At the PBEsol level, NbTaAsP (Imm2) (-0.8% biaxial strain in the (100) plane) shows a strain-induced change in total energy of 2.240 meV per atom and a mean in-plane stress σ∥ (positive = tensile) of -2.604 GPa. According to PET-MAD-S 1.6 (machine-learned potential), SnAs2Se4 (I-4m2) has a formation energy from the elements of 0.0 eV/atom. At the LDA level, Sb3As5O12 (P1) shows a formation energy from the elements of -1.3 eV/atom. According to PET-MAD-S 1.6 (machine-learned potential), Al2ScIn3N6 (P31m) (-1.6% uniaxial strain along [11-20]) has a volume per atom of 13 Å³/atom.